First-principles data

L12 CrNi3 (Pm-3m) by vdW-DF2 → atomic volume 12.0 Å³/atom
IrRhCoAl3 (Pmm2, no. 25), neutral iridium monovacancy (next to 8 Al, 2 Co and 4 Ir), 48-atom cell by DFT-r2SCAN → D(E) averaged from about 0.4 eV below to about 0.4 eV above E_F 0.257 states/eV per atom, spin polarization P close to the Fermi level 21.69 %, maximum local spin moment 0.862 Bohr magnetons